crystal & symmetry & system & functional & remark & result & experiment \\
\hline
wurtzite zinc oxide & P63mc & - & DD-r2SCANH & - & theoretical widest DOS gap near the Fermi level EF 2.828 eV; theoretical HOMO-LUMO energy gap ΔEHL 2.828 eV & band gap 3.4 eV (298 K) \\
W3CrB4 & Imm2 & - & r2SCAN & - & electronic density of states near the Fermi level (within about 0.2 eV) 0.395 states/eV per atom & - \\
Heusler VCo2Ga & - & substitutional Ir impurity at the Co site (Ir_{Co}), with 25% iridium & OFR2 & doubtful: the average over energy may be far from the value at the Fermi level itself, and can even change the other way & spin polarization near the Fermi level 81.06 % & - \\
Hf3Ti2Se10 & C2/m & sheet, 2 layers & HSE06+D3 & - & VBM depth below vacuum 5.77 eV & - \\